DFT results

Ca2PtGaC6 (P-6m2)
functional: DFT-r2SCAN
total magnetic moment per atom: 0.00 Bohr magnetons per atom

sulvanite-type Cu$_3$TaS$_4$
functional: DFT-r2SCAN
total magnetic moment per atom: 0.00 Bohr magnetons per atom

CaV$_2$O$_6$ (#12)
functional: DFT-r2SCAN
total magnetic moment per atom: 0.00 Bohr magnetons per atom

Cs$_3$CdBr$_4$Cl (#140)
functional: r2SCAN+rVV10
total magnetic moment per atom: 0.00 Bohr magnetons per atom

Th$_4$B (#221)
functional: r2SCAN+rVV10
total magnetic moment per atom: 0.00 Bohr magnetons per atom

CdAl$_2$Te$_4$ (#156)
functional: vdW-DF3-opt2
total magnetic moment per atom: 0.00 Bohr magnetons per atom

Ca$_2$H$_3$Br (#164)
functional: DFT-r2SCAN
total magnetic moment per atom: 0.00 Bohr magnetons per atom

ZnInAlO4 (P2/m)
functional: DFT-r2SCAN
total magnetic moment per atom: 0.00 Bohr magnetons per atom

CaSc$_2$Se$_4$ (#166)
functional: HSE06+D3
total magnetic moment per atom: 0.00 Bohr magnetons per atom

SrLa$_2$C$_6$ (#69)
functional: r2SCAN+rVV10
total magnetic moment per atom: 0.00 Bohr magnetons per atom

WSi (#129)
functional: DFT-PBE
total magnetic moment per atom: 0.00 Bohr magnetons per atom

CaCu$_2$Si$_2$ (#139)
functional: DFT-r2SCAN
total magnetic moment per atom: 0.00 Bohr magnetons per atom

CoRhGe (#62)
functional: DFT-r2SCAN
total magnetic moment per atom: 0.50 Bohr magnetons per atom

C15 NdMg$_2$
functional: DFT-r2SCAN
remark: 4f moments left out
total magnetic moment per atom: 0.00 Bohr magnetons per atom

TaS$_2$ (#186)
functional: r2SCAN+D4
total magnetic moment per atom: 0.00 Bohr magnetons per atom

CsBaI$_3$ (#63)
functional: r2SCAN+rVV10
total magnetic moment per atom: 0.00 Bohr magnetons per atom

CuPt$_3$B (P3m1)
functional: DFT-r2SCAN
total magnetic moment per atom: 0.00 Bohr magnetons per atom

Pt$_3$Cu$_2$Zn (#71)
functional: DFT-r2SCAN
total magnetic moment per atom: 0.00 Bohr magnetons per atom

MgPt$_2$Zn (#123)
functional: DFT-r2SCAN
total magnetic moment per atom: 0.00 Bohr magnetons per atom

Lu2Y6N7 (Fm-3m)
functional: r2SCAN+rVV10
total magnetic moment per atom: 0.00 Bohr magnetons per atom

matlockite-type PbBrF
functional: r2SCAN+rVV10
total magnetic moment per atom: 0.00 Bohr magnetons per atom

Tl$_2$ZrBr$_6$ (#128)
functional: r2SCAN+rVV10
total magnetic moment per atom: 0.00 Bohr magnetons per atom

AlSe (#160)
functional: r2SCAN+rVV10
total magnetic moment per atom: 0.00 Bohr magnetons per atom

RbLaO2 (R-3m)
functional: DFT-r2SCAN
total magnetic moment per atom: 0.00 Bohr magnetons per atom

USiAs (P21/m)
functional: DFT-r2SCAN
total magnetic moment per atom: 0.00 Bohr magnetons per atom

Pt3Al (P4/mbm)
functional: DFT-r2SCAN
total magnetic moment per atom: 0.00 Bohr magnetons per atom

YGa (#221)
functional: DFT-r2SCAN
total magnetic moment per atom: 0.00 Bohr magnetons per atom

Mo$_2$TcC$_3$ (#189)
functional: DFT-r2SCAN
total magnetic moment per atom: 0.00 Bohr magnetons per atom

LaYNiI (Pnma)
functional: r2SCAN+rVV10
total magnetic moment per atom: 0.00 Bohr magnetons per atom

SnOBr$_2$ (#12)
functional: r2SCAN+rVV10
total magnetic moment per atom: 0.00 Bohr magnetons per atom

Ca$_2$Y$_6$S$_7$ (#225)
functional: r2SCAN+rVV10
total magnetic moment per atom: 0.00 Bohr magnetons per atom

LiVO2(OH)2 (Fdd2)
functional: DFT-r2SCAN
total magnetic moment per atom: 0.00 Bohr magnetons per atom